DFT results

free-standing (101) slab of polar orthorhombic (Pca21) HfO₂ with 8 cation layers, polar axis: c, adsorbed H₂O: 3 per face, cell area: 36 Å² by one-shot HSE06 on r²SCAN+rVV10 orbitals and geometries (remark: not checked against measurements) => bulk energy difference ΔE, parent phase minus monoclinic (P21/c) phase 71.9 meV per cation